DFT results

isolated Ba⁰–Re⁰ atom pair, lowest unrestricted SCF solution located
functional: scalar-relativistic Hartree-Fock
remark: unlike r2SCAN's
net number of unpaired spins (0.4 Å apart): 3
net number of unpaired spins (1.8 Å apart): 3

clean (010) face of orthorhombic NiSi (Pnma, shortest axis b), surface Si atom (bonded to 4 Ni and Si, and to Cl of the adsorbate; level with the adsorbate-free surface's top heavy atom; one of 2 alike) beside reacted Si2Cl6 (split into Cl4Si2 (on Ni and Si) and 2 × Cl (on Si)), adsorption density 0.89 nm⁻²
functional: RPBE ΔSCF on r2SCAN+rVV10 geometries
remark: its lab check passed, but had no case like this; the thin slab distorts; the surface is metastable, as it has a lower form; other products may be lower
core-level Si 2p3/2 binding energy (from the Fermi level, calibrated to one measured line): 99.87 eV
core-level Si 2p3/2 binding-energy shift (relative to the substrate's own line): 0.19 eV